At the HSE06 level, a (100) film of AgAlO₂ (thickness ≈ 11 Å, Na substituted for the outermost Ag) shows a theoretical band gap of 2.23 eV.
According to PBEsol, the Co₂PtNi₈(100) surface (C2/m) (thickness t = 18.4 Å) has a density of states within about 0.2 eV of the Fermi level of 1.308 states/eV per atom, a spin polarisation near the Fermi level of -73.85 % and a largest spin moment on one atom of 2.043 μB.
At the LDA level, MnAu₆Ag₂ (C2/m) shows a density of states within about 0.4 eV of the Fermi level of 0.317 states/eV per atom, a spin polarisation near the Fermi level of -13.76 % and a largest spin moment on one atom of 4.045 μB.
According to mTASK, the MgCd₄O₅(100) surface (I-4) (thickness t = 15.7 Å) has a theoretical smallest direct gap of 0.785 eV.